{"compound": "Mg3Cu2Pb intermetallic", "space_group": "P4/mmm, no. 123", "method": "WC", "calculated band gap [eV]": 0.00}
{"compound": "Ge2BiSbSe6", "space_group": "R3", "method": "HSE06+D3(BJ)", "calculated band gap [eV]": 0.52}
{"compound": "Co2CrS4 (cobalt chromium sulfide)", "space_group": "P-42m, no. 111", "method": "HSE06 hybrid DFT", "remark": "doubtful", "calculated band gap [eV]": 0.79}
{"compound": "orthorhombic Sb2Se3", "system": "(100) plane strained biaxially by -2%", "experimental value": "unstrained Sb2Se3 (orthorhombic, Pnma): band gap 1.2 eV (0 K, approximate)", "method": "r2SCAN+D4", "calculated band gap [eV]": 1.05}
{"compound": "ZnBaOS", "space_group": "P63mc, no. 186", "experimental value": "ZnBaOS (orthorhombic): band gap 3.9 eV", "method": "SCAN+rVV10", "calculated band gap [eV]": 2.85}
{"compound": "W3Ge (tungsten germanide)", "space_group": "P4/mmm, no. 123", "system": "using the V3Ge cell parameters", "method": "HISS", "calculated band gap [eV]": 0.00}
{"compound": "LiYBr4 (lithium yttrium bromide)", "space_group": "C2/m, no. 12", "method": "rVV10", "calculated band gap [eV]": 2.73}
{"compound": "CdI3 (cadmium iodide)", "space_group": "C2, no. 5", "method": "DD-PBE0", "calculated band gap [eV]": 3.30}
{"compound": "ScGa2AlN4 (scandium gallium aluminum nitride)", "space_group": "P3m1, no. 156", "system": "(0001) plane strained biaxially by -1.5%", "method": "OFR2", "calculated band gap [eV]": 2.54}
{"compound": "MgCu2GeS2Te2", "space_group": "Fmm2, no. 42", "system": "using the Cu2CdGeS2Te2 cell parameters", "method": "evGW0@r2SCAN", "calculated band gap [eV]": 0.84}
{"compound": "VWMoSi6 (vanadium tungsten molybdenum silicide)", "space_group": "Fmm2, no. 42", "method": "HSE06 hybrid DFT", "calculated band gap [eV]": 0.00}
{"compound": "HfO2", "space_group": "Pca21", "experimental value": "HfO2 (phase not stated): band gap 5.68 eV (approximate value)", "method": "DD-RSH-CAM", "calculated band gap [eV]": 7.05}